{"compound": "VTaCSi", "space_group": "R3m, no. 160", "method": "r²SCAN", "density of states within about 0.2 eV of the Fermi level [states/eV per atom]": 0.889, "mean Fermi velocity [10⁵ m/s]": 3.521}
{"compound": "AlCd₂InO₅", "space_group": "P6₃/mmc, no. 194", "method": "GGA-PBEsol", "lowest optical phonon at the zone centre (negative if imaginary) [cm⁻¹]": -55.16}
{"compound": "ordered W₀.₂₅Mo₀.₇₅S₂", "space_group": "P-6m2, no. 187", "system": "+1% biaxial strain in the (0001) plane, other dimensions held", "method": "PBE+D3(BJ)", "mean electron effective mass [electron masses]": 0.64}
{"compound": "Cu₄TiS₄", "space_group": "I-42m, no. 121", "method": "GGA-PBEsol", "lattice constant a [Å]": 5.356, "lattice constant c [Å]": 10.47, "density [g/cm³]": 4.757, "mean distance to the nearest neighbour [Å]": 2.285, "shortest distance from S to its first shell of neighbours [Å]": 2.278, "longest distance from S to its first shell of neighbours [Å]": 2.318}
{"compound": "RuAl₃", "space_group": "R-3m, no. 166", "method": "PET-OMat-S (machine-learned potential)", "formation energy [eV per atom]": -0.23}
{"compound": "HfSiO₄", "space_group": "P-42₁m, no. 113", "method": "GGA-PBE", "static dielectric constant": 35.7, "observed": "HfSiO4 (amorphous): static permittivity 15"}
{"compound": "ordered AlP₀.₅As₀.₅", "space_group": "R3m, no. 160", "method": "GGA-PBEsol", "elastic constant C13 [GPa]": 39.29, "elastic constant C33 [GPa]": 149.4, "elastic constant C44 [GPa]": 37.16}
{"compound": "ordered TlBr₀.₅Cl₀.₅", "space_group": "P4/mmm, no. 123", "method": "optB88-vdW", "remark": "doubtful", "hole mass (harmonic mean over directions) [m_e]": 0.390}
{"compound": "ordered Ba₂ZnAs₀.₅P₀.₅Bi", "space_group": "Cm, no. 8", "system": "+3% biaxial strain in the (001) plane", "method": "HSE06@PBE", "calculated band gap [eV]": 0.78}
{"compound": "In4SeS3", "space_group": "P-3m1", "method": "PBE+D3(BJ)", "mean electron effective mass [electron masses]": 0.12}
{"compound": "CoSbH₃", "space_group": "Cmcm, no. 63", "method": "LDA", "formation energy [eV per atom]": 0.03}
{"compound": "NaFeO2", "space_group": "C2/m", "system": "+1% biaxial strain in the (001) plane", "method": "r²SCAN", "calculated band gap [eV]": 0.86}